| formula | system | theory | remark | shortest Si-Ru distance (adsorbate Si, surface Ru) [angstrom] | shortest H-Ru distance (adsorbate H, surface Ru) [angstrom] | C-N bond length of the adsorbed species [angstrom] | N-Si bond length of the adsorbed species [angstrom] | r_max(Si–H), adsorbate-internal bonds [angstrom] |
|---|---|---|---|---|---|---|---|---|
| SiH3N(CH3)2 adsorbed on Ru/Si-terminated CsCl-type RuSi(110) precovered with 4.1 N(CH3)2 per nm² | 0.97 nm² cell | rev-vdW-DF2 | the surface itself rearranges; the layer rearranges into a higher form than its reference, and a lower one may exist; a pose with a barely broken bond is lower; an adsorbed state may be short-lived | 2.40 | 1.65 | 1.45 | 1.75 | 1.87 |